| formula | symmetry | system | functional | remark | result |
|---|---|---|---|---|---|
| hafnium(IV) oxide | No. 29 | Hf-site Sr paired with Hf-site Ta (Sr_Hf–Ta_Hf), charge 0, spin 1/2, about C1 symmetry, nucleus: Hf with 7 O at 2.02 to 2.25 Å, 2.08 Å from the atom with the most spin | DD-PBE0 on HSE06 geometries | this charge is never the stable one; the electron may be partly the host's own | net spin on the atom (in its Voronoi cell) -0.013 electrons |
| 2H-aluminium nitride | - | Al-site Hf paired with Al-site Hf (Hf_Al–Hf_Al), charge +1, spin 1/2, about Cs symmetry, nucleus: Hf with 4 N at 2.03 to 2.08 Å, part of the defect and with the most spin, mean of 2 alike | HSE06 | - | net spin on the atom (in its Voronoi cell) 0.275 electrons; net s spin on the atom (in its PAW sphere) 0.002 electrons; net p spin on the atom (in its PAW sphere) 0.014 electrons; net d spin on the atom (in its PAW sphere) 0.146 electrons |